DFT results

Formula, Space group, Case, Functional, Remark, Result
BaAuGa, P2_13, -, PBEsol + SOC, -, phonon energy below which half of the resistivity at 77 K lies 7.8 meV
chalcopyrite GaAlAs2, -, -, r²SCAN, -, hole Frohlich coupling 0.233; hole polaron binding 9.4 meV; hole polaron mass 0.52 m_e; mean longitudinal polar phonon 40 meV
zinc-blende CdS, F-43m, holes, PBEsol on HSE06 bands + SOC, The power factor isn't converged with the carriers' mesh of wavevectors, highest phonon energy 36 meV
ZnPdO3, R-3, -, r²SCAN, without LO-TO splitting, highest zone-center phonon frequency 642 cm⁻¹
ZnRhF6, R-3, -, PBEsol+U, -, strongest infrared line 563 cm-1; strongest infrared line's intensity 1177 km/mol; total infrared intensity 2402 km/mol; highest polar longitudinal frequency 647 cm-1
TbH2Br, R-3m, at 300 K, r2SCAN+rVV10, -, cubic forces at classical thermal displacements percent of harmonic 19; four phonon percent of heat carrying phonons scattering 6; tunnelling percent of conductivity 1
KFeCr2O8, C2/m, -, r2SCAN+U, -, formation energy -1.80 eV per atom
YCuSc4S8, R3m, -, r²SCAN, -, largest shear thickness coupling k2 0.3 %; largest clamped film e31f 0.13 C/m²; largest harvesting figure 0.13 GPa